DFT results

ZrO$_{2}$:(Ga,F) in the polar Pca2₁ phase, 6.25% cation-site Ga and 3.12% anion-site F, fully relaxed, one Zr$_{30}$Ga$_{2}$O$_{62}$F$_{2}$ SQS, lowest unconstrained polarization switching pathway found for 32 f.u. by r²SCAN+rVV10 (remark: not checked against measurements; its saddle is one of uniform reversal) -> energy barrier for polarization reversal 33.8 meV per formula unit
wurtzite Al$_{0.75}$Sc$_{0.25}$N containing 33.3 at.% gallium relative to total cations, unstressed, disorder represented by a single Al$_{20}$Ga$_{16}$Sc$_{12}$N$_{48}$ quasirandom cell by PBEsol (remark: the same calculation in r2SCAN+rVV10 missed its lab check) -> electromechanical coupling factor kt² 11.1 %
MoO$_{2}$F/Mo(110) adsorption system by RPBE//rev-vdW-DF2 (remark: the same calculation in rev-vdW-DF2 missed its lab check on binding energies) -> G$_{ads}$ (harmonic), 10 Pa, 200 °C -2.41 eV, G$_{ads}$ (harmonic), 10 Pa, 300 °C -2.13 eV, G$_{ads}$ (harmonic), 10 Pa, 400 °C -1.85 eV
quartz (SiO$_{2}$) (P3$_{2}$21, no. 154), substitutional Pb on the Si site, lowest-energy configuration for each charge state by r²SCAN (remark: not checked against measurements) -> acceptor level (0/-) above E$_{v}$ 3.70 eV, d(E$_{T}$ − E$_{V}$)/dp, 0/-1 level 80 meV/GPa, d[E$_{C}$ − ε(0/-1)]/dP 13 meV/GPa
CH$_{3}$NCHC* → CH$_{2}$NCHC* + H* on Co/Si-terminated CoSi(100) by r²SCAN+rVV10//rev-vdW-DF2 (remark: the same calculation in rev-vdW-DF2 missed its lab check; the slab's lower magnetic state isn't used) -> activation energy from the adsorbed reactant 1.40 eV
free-standing 2H-MoSe$_{2}$ monolayer with an adsorbed Pt atom by HSE06 (remark: a hybrid suits the metal reservoir poorly; not checked against measurements) -> E$_{form}$ (neutral, fcc Pt reference) 2.68 eV
regular Si-N bond near the interface of nitrided SiO2 on the polar faces of 4H-SiC, 0.3 Å into the amorphous SiO2 from interface 1, the Si face, (0001), of 4H-SiC against nitrided SiO2, total charge 0, reaction: Si-N + H2 → Si-H + H-N by r²SCAN (remark: one path at one site in one model; not checked against measurements) -> energy of the final state relative to the initial state 0.75 eV
one Au atom on free-standing monolayer 1H-MoTe2 with one Mo vacancy, where it lands by r²SCAN+rVV10 (remark: this method missed its lab check) -> atom-to-midplane distance of the sheet 3.77 Å
clean W(110), MoCl5 adsorbed on a full inhibitor layer of benzotriazole (bound by benzotriazole → C6H5N3*; 2.0 per nm²), A = 1.48 nm² per cell by transition-state theory on rev-vdW-DF2//r²SCAN+rVV10 (remark: not checked against measurements; with estimated vibrations) -> activation energy of non-dissociative desorption at 400 °C (Arrhenius) 1.69 eV, log10(k$_{des}$/s⁻¹) for molecular desorption at 250 °C 2.4, log10(k$_{des}$/s⁻¹) for molecular desorption at 400 °C 6.0, log10(k$_{des}$/s⁻¹) for molecular desorption at 550 °C 8.3
the aqueous cleavage of the Si-O bond of SiF2-O in the ring SiF2O(SiH2O)3 (a cluster model of SiO2) by water (helped by H3PO4), 3 further explicit waters, etchant at 1 mol/L, associative path by ωB97M-V/SMD//B3LYP-D4 (remark: this method missed its lab check) -> electronic energy ΔE of the product complex referenced to the free reactants -32.3 kJ mol⁻¹
gaseous Ni(EtCp), name: (ethylcyclopentadienyl)nickel by ωB97M-V//ωB97X-D3(BJ) -> spin multiplicity of the ground state 2
H-terminated Si(100)-(2×1) (one H per dimer atom), band of the Si-H stretch of SiH bonded to three Si (2 modes per cell) at the reacting site before the step Si-H* + HfBr4 → Si-HfBr3* + HBr, in-plane cell area of 1.2 nm² by rev-vdW-DF2 -> average interatomic distance in the bonds that stretch 1.505 Å
polar orthorhombic (Pca21) Hf0.5Zr0.5O2 with La on 12.5% of the cation sites and compensating vacancies on 3.12% of the O sites, stress-free, one quasi-random Hf14Zr14La4O62 cell, single domain, axis 1 the long one and 3 along the polarization as counted from fluorite by r²SCAN+rVV10 (remark: not checked against measurements) -> 31 component of the piezoelectric strain tensor d -5.0 pm/V, 32 component of the piezoelectric strain tensor d -5.4 pm/V, 15 component of the piezoelectric strain tensor d 2.5 pm/V, 24 component of the piezoelectric strain tensor d 7.9 pm/V
titanium nitride TiN (Fm$\bar{3}$m, no. 225), uniaxial tension along [111] superimposed on a constant hydrostatic pressure of 8 GPa, other stress components relaxed, stress and strain relative to the hydrostatic state by r²SCAN -> true stress in tension at 1% strain 4.78 GPa, true stress in tension at 2.5% strain 11.8 GPa, true stress in tension at 5% strain 23.1 GPa, true stress in tension at 7.5% strain 34.1 GPa, true stress in tension at 10% strain 44.8 GPa, true stress in tension at 12.5% strain 54.9 GPa
the Pd vacancy on Pd-terminated Fe2P-type Pd2Si(10-11), ideal cut, lowest-energy termination by r²SCAN + transition-state theory with r²SCAN vibrations (remark: this method missed its lab check on pure metals' adatoms; the vibrations may not be converged with the k-points; a lower path may exist; the crystal distorts easily, so it may depend on the cell; may be far off, as the crystal is nearly unstable; the path runs obliquely to this direction) -> log10 of the single-defect diffusivity in the [010] direction in cm² s⁻¹ at 300 °C -16.3, log10(δD_s / cm³ s⁻¹) at 100 °C along [010], stoichiometric crystal -37.6, log10(δD_s / cm³ s⁻¹) at 300 °C along [010], stoichiometric crystal -27.8, log10(δD_s / cm³ s⁻¹) at 400 °C along [010], stoichiometric crystal -25.1
gas-phase dissociative ionization e⁻ + Ta(NtBu)(NH2)2 → Ta(NtBu)(NH2)⁺ + NH2 + 2 e⁻ by B2GP-PLYP-D3(BJ)//ωB97X-D3(BJ) (remark: not checked against measurements) -> thermochemical threshold E$_{th}$(0 K) 10.68 eV